Simulation summary

monoclinic VSn3Sr4O12 (space group No. 14); r2SCAN+U; formation energy: -2.64 eV/atom
cubic BiCoZr (space group No. 216); GGA-PBE; formation energy: -0.43 eV/atom
tetragonal CrLiCl2F2 (space group No. 113); r2SCAN+U; magnetic moment: 0.00 μB/atom
orthorhombic TiMnO3 (space group No. 62); r2SCAN+U; largest altermagnetic splitting: 0.18 eV; mean altermagnetic splitting: 0.033 eV; lead of the best altermagnetic order over the best other: 2.9 meV per magnetic atom